Simulation summary

Crystal	System	Theory	Remark	Vibrational frequency in the harmonic approximation [1/cm]
alpha-cristobalite SiO2 (101) surface carrying 4.9 × 10¹⁴ single silanols/cm²	gain peak (mostly the antisymmetric C-H stretch of CH3 bonded to C) in the infrared difference spectrum (after less before, reacting groups only, field normal to the surface, 20 cm-1 line width) of the step O-SiMe3* + ZnEt2 → O-ZnEt* + SiMe3Et (earlier: SiMe3(NMe2) binds at O-H and loses NMe2 as HNMe2), 1.6 nm² cell	r2SCAN+rVV10	such values missed their lab check in r2SCAN+rVV10; the product may have lower forms	3060